Calculations on Zr3CrIn2C2 (space group P3m1) with GGA-PBEsol yield an elastic stiffness coefficient c13 of 67.21 GPa, an elastic stiffness coefficient c33 of 225.1 GPa, an elastic stiffness coefficient c44 of 82.27 GPa, a largest local magnetic moment (spin contribution) of 1.557 Bohr magnetons, a Hill-averaged Poisson ratio of 0.227 and a longitudinal sound velocity vl (polycrystalline) of 5.742 km s⁻¹.
With BEEF-vdW, we obtain for Mg₂In₂S₃Te₂ (space group P3̄m1) an elastic stiffness coefficient c13 of 4.90 GPa, an elastic stiffness coefficient c33 of 22.69 GPa, an elastic stiffness coefficient c44 of 4.31 GPa and a Hill-averaged Poisson ratio of 0.297.